Calculations on W3ZrO8 [P1] with r2SCAN (remark: doubtful: the cell and its end members may not have kept one structure) yield a ΔE_mix vs. P21/c ZrO2 and P21/c WO2 of 78.60 meV per atom.